Compound; Symmetry; Method; Average DOS within approximately ±0.2 eV of the Fermi level [states/eV per atom]
TiHf3CN3; P4/mmm; r²SCAN+D3(BJ)-ATM+SOC; 0.301